First-principles data

According to r2SCAN+rVV10, an M-phase (P21/c) ZrO2 (-111) film with 6 layers of metal ions and vacuum on both sides (each face with 2 H2O taken up, 2 Gd-for-Zr substitution plus 1 O vacancy per 44 Å² cell, dopants at the surface) (remark: not checked against measurements) has a solution energy (taking up bixbyite Gd2O3 and giving off monoclinic ZrO2) of -0.236 eV per Gd.
According to r2SCAN+rVV10, a free-standing (111) film of 6 cation layers cut from monoclinic (P21/c) HfO2 (bare, doped with 2 Gd for Hf and 1 O vacancy per 49 Å² cell, dopants in the outermost cation layer) (remark: not checked against measurements) has a solution energy (taking up bixbyite Gd2O3 and giving off monoclinic HfO2) of -0.436 eV per Gd and a change on doping in the vacuum-level step (face near the dopants minus far face) of -0.32 eV.